Simulation summary

compound & space group & case & theory & result & experiment \\
\hline
LiTlF4 & P3 & - & r²SCAN & theoretical density 7.25 g/cm^3; formation energy ΔE_cp relative to the most competing phases 61 meV atom⁻¹; E_coh per atom 3.56 eV atom⁻¹ & - \\
ZnFe5O8 & Pmma & - & r²SCAN+U & largest atomic magnetic moment 4.01 Bohr magnetons; saturation magnetization 1.23 T; energy by which FM order is favored over the best competing order -63 meV per magnetic atom & Zn0.5Fe2.5O4 (alloy, spinel, Fd-3m): saturation moment per atom 0.829 μB \\
K2CdSiTe4 & I-42m & - & HSE06 & calculated smallest direct band-gap energy E_g,dir 1.80 eV & - \\
ZnNi3Mn5F18 & P321 & - & r²SCAN+U & net spin moment 0.7 μB per atom & - \\
Ba2MnRhO6 & C2/m & - & r²SCAN+U & ΔH_f -2.2 eV atom⁻¹ & - \\
KPt2Se3 & R-3m & - & r²SCAN & V/N 26 A^3/atom & - \\
LiTa2WAu2 & C2/m & - & r²SCAN & V/N 17 A^3/atom & - \\
Mn3ZnN antiperovskite & - & - & r²SCAN & ΔH_f -0.4 eV atom⁻¹ & - \\
Ca2GeO4 & Pnma & start: r²SCAN & GW (G0W0@r²SCAN) & calculated energy gap 6.5 eV & - \\
CsSrCl3 & Cmcm & - & GGA-PBE & net spin moment 0.0 μB per atom & - \\
FePdP & Pnma & - & r²SCAN & net spin moment 0.0 μB per atom & - \\
AgAs2O6 & P3112 & - & r²SCAN & ΔH_f -1.0 eV atom⁻¹ & - \\
VMnSi & P4/nmm & - & GGA-PBE & V/N 13 A^3/atom & - \\
I & Ccce & - & r²SCAN+D3 & ΔH_f 0.0 eV atom⁻¹ & - \\
SO3 & Cc & - & r²SCAN+rVV10 & ΔH_f -1.1 eV atom⁻¹ & SO3 (beta, P21/c): formation enthalpy -454.51 kJ/mol \\
stannite Cu2ZnGeS4 & - & - & r²SCAN+rVV10 & theoretical density 4.46 g/cm^3; formation energy ΔE_cp relative to the most competing phases -2 meV atom⁻¹; E_coh per atom 3.85 eV atom⁻¹ & density 4.354 g/cm³ (stannite, 300 K, X-ray) \\